Calculated properties

Crystal  Space group  System  Functional  Remark  Result
AgInSe2  Pna21  (010) surface, 8.5 Å film  TASK  -  CBM depth below vacuum 3.84 eV
HfTi<sub>3</sub>Bi<sub>2</sub>P<sub>2</sub>(11-20)  P3m1, trigonal  5.5-Å-thick slab  r2SCAN  doubtful  mean density of states in a window of roughly ±0.2 eV centred on E<sub>F</sub> 0.306 states/eV per atom
Co<sub>2</sub>PtNi(100)  I4/mmm, tetragonal  3.6-Å-thick slab  HSE12s  doubtful: the cells may be in different spin or electronic states, so their differences needn't come from the stated change  total magnetic moment per atom 1.58 μ_B/atom
Lu<sub>12</sub>AsPS<sub>8</sub>  Amm2, orthorhombic  -  PET-OMAD-S (machine-learned potential)  -  formation energy -1.63 eV per atom